Computed values

## aqueous equilibrium [FeCl3(H2O)2]⁻ + Cl⁻ ⇌ [FeCl4]²⁻ + 2 H2O
ωB97M-V/C-PCM//B3LYP-D4 with no outer waters results
remark: the same calculation in ωB97M-V/SMD missed its lab check
binding constant expressed as log10 K at 25 °C: 2.9

## gaseous Hf(NMe2)3(NEtMe)⁻, doublet, anion of: tris(dimethylamido)(ethylmethylamido)hafnium
ωB97X-D3(BJ) results
remark: the ion is at best metastable
shortest distance from the central hafnium atom to a ligand nitrogen atom: 2.109 Å
largest Hf–N separation between centre and ligand: 2.136 Å
smallest ∠(N–Hf–N): 94 °
maximum N–Hf–N valence angle: 158 °

## F_O in amorphous In-Ga-Zn-O (In:Ga:Zn = 5:1:6), at an O site originally bonded to In at 2.14 Å, In at 2.20 Å, In at 2.21 Å, Fermi level at the conduction band minimum, against ½F2 and ½O2
HSE06 results
remark: a learned potential made the glass; not checked against measurements; one site in one model
E^f (q = +1): -1.69 eV

## gas-phase dissociation Co(CO)2(NO)(CNMe)⁻ → Co(CO)2(NO)⁻ + CNMe, CNMe: methyl isocyanide
ωB97M-V//ωB97X-D3(BJ) results
remark: not checked against measurements; spin-contaminated
energy of dissociation at 0 K: 0.28 eV

## V_O–N complex near the Si(001)/HfO2 interface, 0.3 Å into the amorphous HfO2 from interface 1, the upper (001) face of Si against HfO2
HISS results
remark: one site in one model; shallow levels aren't counted; includes a wider rearrangement of the stack
most stable defect charge state with the Fermi energy at the top of the silicon valence band: 1 e
stable charge state at the Si CBM: -1 e

## α-cristobalite SiO2(101) with 4.9 single silanols per nm², reaction O-WCl4* + H2O → O-WCl3(OH)* + HCl (co-reactant's ligand exchange; following O-H* + WCl5 → O-WCl4* + HCl; the grafted W is bonded to one O and one OH of the surface), 1.63 nm² cell
rev-vdW-DF2//r2SCAN+rVV10 results
remark: not checked against measurements
adsorption energy prior to reaction, negative for binding: -1.23 eV
energy change on going from the separated reactants to the separated products: 0.18 eV
energy of reaction from isolated reactants to isolated products, at the best site identified: -0.15 eV
energy of the adsorbed products relative to the separated reactants, before desorption: -0.20 eV
energy needed to release the adsorbed product into the gas phase: 0.38 eV

## conversion of Mo(NH)I2* and H* to Mo(NH)I* and HI* on the mixed Mo–N termination of β-Mo2N(001)
harmonic transition-state theory on r2SCAN+rVV10//rev-vdW-DF2 results
remark: the same calculation in rev-vdW-DF2 missed its lab check on barriers; the program warned about an electronic state; only an estimate, as no saddle converged
log10 of the forward reaction rate per site in s⁻¹ at unit coverages and 200 °C: -11.2
log10 of the forward reaction rate per site in s⁻¹ at unit coverages and 300 °C: -6.9
log10 of the forward reaction rate per site in s⁻¹ at unit coverages and 400 °C: -3.9
300 °C reverse rate constant per site at unit coverages, log10(k/s⁻¹): 10.4

## non-crystalline HfO2 with 6.7 surface OH groups per square nanometer, reaction O-H* + AlMe2(OiPr) → O-AlMe(OiPr)* + CH4 (AlMe2(OiPr) = isopropoxodimethylaluminium), 1.19 nm² cell
r2SCAN+rVV10 results
remark: one patch of a glass that a learned potential made
H–C separation at the saddle point for the bond that forms: 1.32 Å
Al–O separation at the saddle point for the bond that forms: 1.80 Å
dTS(O–H) of the bond cleaved in the reaction: 1.35 Å
dTS(Al–C) of the bond cleaved in the reaction: 2.13 Å
lower bound on the saddle-point imaginary frequency: 985 cm-1

## gas-phase DEA reaction RhF(OH) + e⁻ → Rh(OH) + F⁻
r2SCAN-D4//ωB97X-D3(BJ) results
remark: not checked against measurements
Eth (thermochemical, 0 K): 1.26 eV

## single Cu atom on free-standing ML 1T-SnS2 with a top-bottom S vacancy pair at the shortest possible separation, at the transition state for passing through
r2SCAN+rVV10 results
normal distance to the central plane of the 2D layer: 1.81 Å
Bader partial charge of copper: 0.35 e
Hirshfeld-partitioned spin magnetization on Cu: 0.18 Bohr magnetons
total magnetic moment: 1 Bohr magnetons
r_min(Cu–S): 2.23 Å
r_min(Cu–Sn): 2.48 Å

## otherwise clean Ge (001)-2×1 surface with −1.5% in-plane lattice strain, reaction BH2* → BH* + H* (decomposition of an adsorbed fragment; the group's H moves to a surface Ge atom that is three or more bonds from its site, and its B atom bonds to a surface Ge atom that is two bonds from its site) at the two atoms of one dimer (Ge-BH2 and Ge-H), 2.48 nm² cell
transition-state theory on r2SCAN+rVV10 results
remark: this method missed its lab check on barriers; a state with two lone dangling bonds may have a lower, spin-polarized form; the surface rearranged as it relaxed
decadic logarithm of the kinetic constant for passing over the barrier, k in s⁻¹, at 300 °C: -2.7
decadic logarithm of the kinetic constant for passing over the barrier, k in s⁻¹, at 400 °C: -0.4
decadic logarithm of the kinetic constant for passing over the barrier, k in s⁻¹, at 500 °C: 1.4

## interstitial O in amorphous In-Zn oxide (In:Zn = 1:2), at a site where it rests at charge 0 as a peroxide ion, with O bonded to Zn at 2.04 Å, Zn at 2.05 Å, Zn at 2.11 Å, and O bonded to Zn at 2.01 Å, Zn at 2.02 Å
HSE06 (relaxed in HSE06) results
remark: a learned potential made the glass; not checked against measurements, and a related check on crystals missed; one site in one model
(0/−) CTL below the CBM: -0.10 eV
(−/2−) CTL below the CBM: 0.60 eV
(0/2−) CTL above the VBM: 1.82 eV
acceptor ionization energy (0/−): 2.17 eV
(−/2−) CTL above the VBM: 1.47 eV